We ran DFT (r2SCAN) on the Σ75 (7-51)[11-2] symmetric tilt grain boundary in fluorite CoSi2 (remark: not checked against measurements; may include another fault beside the boundary; a lower structure may exist; may depend on the cell's size) and found that its separation energy is 2.85 J/m^2.

We ran DFT (r2SCAN) on the point defect Zn_{Ti} in cubic titanium carbide TiC (space group Fm-3m, #225) (rich conditions defined by equilibrium with the elemental solids or by vacancy formation energies falling to zero, other intermetallic or compound phases disregarded) (remark: not checked against measurements) and found that its E_sol(Zn), Ti-rich, μ_Zn = E_bulk(Zn) is 5.13 eV and its E_sol(Zn), C-rich, μ_Zn = E_bulk(Zn) is 4.33 eV.

We ran HSE06 on r²SCAN+rVV10 geometries on zinc blende Al0.67Sc0.33N with O on 12.5% of the anion sites and compensating vacancies on 4.17% of the cation sites (stress-free, one quasi-random Al30Sc16N42O6 cell) (remark: this method missed its lab check) and found that its calculated band-gap energy (counting any defect levels) is 3.53 eV.

When the gas-phase dissociative electron attachment e⁻ + InH3(PMe3) → InH3⁻ + PMe3 is calculated with r²SCAN-D4//ωB97X-D3(BJ) (remark: not checked against measurements), the 0 K thermochemical threshold energy is 0.27 eV.

When vacant O site in amorphous In–Zn oxide (In:Zn = 1:3) (site-averaged value) is calculated with HSE06 (relaxed in HSE06) (remark: a learned potential made the glass; not checked against measurements; the RPA puts such levels lower in energy; leaves out sites that trap nothing, so probably too deep for the whole film; some of its traps are shallow in r2SCAN, and may ionise in a larger cell), the E_CBM - E(0/+2) is -0.28 eV, the EC − ε(+2/0) after any downhill hop in each charge state is -0.39 eV and the E_CBM − E(+2/0) with both charge states at the same site is -0.12 eV.

We ran r²SCAN+rVV10//rev-vdW-DF2 on *NH3 + *O → *NH2 + *OH on Mo(321) (remark: not checked against measurements) and found that its ΔE of reaction with adsorbates at infinite separation is -0.62 eV.

We ran HSE06 + transition-state theory with a kT/h prefactor on Si dangling bond back-bonded to two Si and one O near the interface of the HfO2/SiO2/Si(001) stack (0.6 Å into the Si from interface 1, the upper (001) face of Si against SiO2, total charge 0, reaction: Si-H → bare Si + H on a nearby anion) (remark: one path at one site in one model; this method missed its lab check) and found that its decadic logarithm of the forward rate constant in 1/s, corrected for zero-point energy, at 125 °C is -29.5 and its decadic logarithm of the forward rate constant in 1/s, corrected for zero-point energy, at 400 °C is -11.9.

We ran RPBE//rev-vdW-DF2 on the elementary step SiH3SiHSiH3* + * → SiH3SiH* + SiH3* on Si-terminated NiSi2(111) (remark: not checked against measurements) and found that its ΔE of reaction with adsorbates at infinite separation is -0.21 eV.

We ran ωB97M-V//r²SCAN+rVV10 on the reaction Mg(acac)2* + 2 H* (on O) → Mg vacancy holding 2 H + Mg(acac)2(g) at a top Mg atom (originally bonded to 5 O) on clean MgO(100) (surface unit cell of 1.41 nm²) (remark: not checked against measurements; a state may be metastable; crowded by its periodic images) and found that its desorption energy of the volatile etch product is 2.68 eV.

We ran HISS on an O vacancy near the interface of amorphous HfO2 on amorphous Al2O3 (1.9 Å into the amorphous HfO2 from interface 1, total charge +2, reaction: H in the O vacancy + H on a nearby anion → the vacancy + H2) (remark: one path at one site in one model; the reactants have a lower arrangement; not checked against measurements) and found that its activation energy of the forward reaction is 0.84 eV and its reaction energy is -1.91 eV.

When SiSiSi(ads) → Si2(ads) + Si(ads) on the Ru(0001) surface is calculated with r²SCAN+rVV10//rev-vdW-DF2 (remark: the same calculation in rev-vdW-DF2 missed its lab check; an adsorbate's atoms are at most weakly bonded to each other), the ETS − EIS, with the adsorbed reactant as initial state is 0.12 eV.

When gaseous PhOMe (name: anisole) is calculated with ωB97M-V//ωB97X-D3(BJ) (remark: not checked against measurements; the ion is at best metastable), the AEA (anion consists of loosely bound fragments) is -0.43 eV and the VDE of the anion (dissociated into weakly bound fragments) is 2.42 eV.